Ge₃N₈Si₂Zr (space group Pm); PET-MAD-S 1.6 (machine-learned potential); heat of formation: -0.72 eV per atom